Computed values

Q: What does rev-vdW-DF2 give for NH adsorbed on Al/Cu-terminated θ-CuAl2(101)?
A: The shortest bond from adsorbate N to surface Al is 1.86 Å, the shortest bond from adsorbate N to surface Cu is 2.06 Å and the N-H bond length within the adsorbate is 1.02 Å.

Task: estimate the r²SCAN+rVV10 result for N2H4 adsorbed on bare Al(111) (coverage 0.91 per nm², intact).
Answer: shortest bond from adsorbate N to surface Al 2.09 Å, largest change in N-N bond length on adsorption 0.030 Å and largest change in N-H bond length on adsorption 0.011 Å

Q: What does rev-vdW-DF2 give for CH3CH(CH3)NH2 adsorbed on Al/Cu-terminated η2-CuAl(001) (axes b < c < a)?
A: The shortest bond from adsorbate N to surface Al is 2.06 Å, the C-C bond length within the adsorbate is 1.52 Å and the C-N bond length within the adsorbate is 1.50 Å.

Q: What does rev-vdW-DF2 give for NH2 adsorbed on Al-terminated D023-ZrAl3(110)?
A: The shortest bond from adsorbate N to surface Al is 1.99 Å and the N-H bond length within the adsorbate is 1.03 Å.